We ran r²SCAN+rVV10 on Tl2Hg3S4 in C2/c (remark: without LO-TO splitting) and found that its maximum zone-center phonon frequency (no LO-TO splitting) is 352 cm^-1.
When SrCa4Se5 in C2/m is calculated with r²SCAN+rVV10 (remark: without LO-TO splitting), the maximum zone-center phonon frequency (no LO-TO splitting) is 230 cm^-1.